formula	space group	case	functional	remark	result
yttrium gold selenide Y<sub>5</sub>AuSe<sub>4</sub>	I4/m	(100)-oriented surface, 18.1 Å slab	HSE	doubtful: it includes the strain energy of another functional's geometry	surface energy γ 0.97 J/m^2
Co<sub>2</sub>LaSiP	I4mm	V<sub>P</sub> (q = 0) defect, 25 atoms per supercell	GGA-PBEsol	-	N(E) within ~0.4 eV of E<sub>F</sub> 0.819 states/eV per atom; net spin magnetic moment per cell 0.000 μB; maximum spin magnetic moment on a single atom 0.000 μB
calcium manganese bromide Ca<sub>2</sub>MnBr<sub>6</sub>	-	Te<sub>Br</sub> defect (next to 2 Ca and 1 Mn) in a sheet, site fraction 1/18	DFT-LDA	-	ionization energy 6.36 eV
strontium scandium copper telluride SrScCuTe<sub>3</sub>	Cmcm	V<sub>Cu</sub> (q = 0) defect, 36 atoms per supercell	GGA-PBEsol	-	calculated ε(lowest unoccupied) − ε(highest occupied) 0.000 eV
intermetallic ScIrCoSn(110) surface	F-43m	4.4 Å slab	r2SCAN+rVV10	-	net spin moment 0.24 Bohr magnetons per atom
SnPt3Se8	C2/m	-	r2SCAN+rVV10	-	length of lattice vector a 23.25 Å; b lattice parameter 3.747 Å; lattice parameter c 6.484 Å
ordered Si<sub>3.5</sub>Ge<sub>1.5</sub>C<sub>2</sub>	P1	V<sub>Si</sub> (q = 0) defect (site 2 of 7), 28 atoms per supercell	GGA-PBEsol	-	N(E) within ~0.4 eV of E<sub>F</sub> 0.179 states/eV per atom
intermetallic RuAl<sub>6</sub>	Cmcm	Mg<sub>Ru</sub> defect, site fraction 1/4	HSE	-	energy of substitution 4.91 eV
gallium telluride Ga<sub>2</sub>Te<sub>5</sub>	C2/m	-	rVV10	-	hole conductivity effective mass (directional harmonic mean) 0.259 m₀; shear modulus (VRH average) 13.14 GPa; modulus of elasticity (Hill average) 33.06 GPa; Poisson's ratio (Voigt–Reuss–Hill average) 0.258
In<sub>2</sub>La<sub>6</sub>NF	Fm-3m	-	MS-PBEl	-	N(E) within ~0.4 eV of E<sub>F</sub> 0.691 states/eV per atom
intermetallic Y<sub>4</sub>RuNi<sub>3</sub>	P4/mmm	-	PET-OMat-S (machine-learned potential)	-	C<sub>44</sub> 29.87 GPa; Poisson's ratio (Voigt–Reuss–Hill average) 0.321; polycrystalline P-wave velocity 4.450 km s⁻¹; v<sub>t</sub> (polycrystal) 2.284 km s⁻¹; θ<sub>D</sub> from the mean sound velocity 283.4 K
intermetallic BaIr<sub>2</sub>In<sub>9</sub>	P6/mmm	Sn<sub>In</sub> defect (10-fold site), site fraction 1/18	HSE	-	N(E) within ~0.4 eV of E<sub>F</sub> 0.207 states/eV per atom
intermetallic Ta<sub>2</sub>Ru(001) surface	I4/mmm	19.3 Å slab	vdW-DF2	-	N(E) within ~0.2 eV of E<sub>F</sub> 1.119 states/eV per atom
zinc blende CdS	F-43m	Si<sub>Cd</sub> defect, site fraction 1/16	r²SCAN	-	length of lattice vector a 5.883 Å; average bond length at the dopant site (4 nearest neighbors) 2.531 Å; per-atom volume change ΔV/V<sub>0</sub> 0.246 %
Y2PdGe	Amm2	(010) surface, 5.8 Å film	GGA-PBEsol	-	surface energy γ 1.49 J/m^2
francium silver antimonide Fr<sub>3</sub>Ag<sub>3</sub>Sb<sub>2</sub>	R-3m	-	GGA-PBEsol	-	formation energy per atom -0.26 eV atom⁻¹